Computed values

- Ga3Si6N11 in P-62m: r2SCAN meta-GGA shear modulus 96 GPa, Young's modulus 235 GPa
- V2Ru in I4/mmm, (112) surface: r2SCAN meta-GGA surface energy 3.3 J/m²